Sn3SiGe2C2 (P3m1)
functional: SCAN
remark: doubtful: it includes the strain energy of another functional's geometry
mixing energy relative to Sn3SiGe4 and Sn3SiC4 in the P3m1 structure: 82.39 meV/atom